DFT results

Calculations on the (0001) surface of Au2SnSb2 (space group R-3m) (8.0 Å film) with r2SCAN yield a vacuum work function of 4.43 eV.